Simulation summary

NaCd3O4 (Cmmm) was studied in r2SCAN, where its elongation of the equilibrium crystal shape equals 1, its flatness of the Wulff construction equals 1.09, its ⟨γ⟩_Wulff equals 0.639 J/m^2, its E_f of a 5 nm nanoparticle equals -1.119 eV/atom and its sphericity Ψ of the equilibrium particle shape equals 0.81.
The (100) surface of Mg2ZnS3 (Fdd2) was studied in r2SCAN, where its surface energy equals 0.62 J/m^2.
Within r²SCAN+rVV10, Sr2CuF6 (Cmce) (remark: the magnetic order is undecided) is found to have a maximum on-site magnetic moment of 0.76 μ_B, a saturation magnetization of 0.10 T and a FM stabilisation energy against the most favourable competing order of 0.0 meV per magnetic atom.
Mg8Au6Al (R-3) was studied in r2SCAN, where its E_form equals -0.54 eV/atom.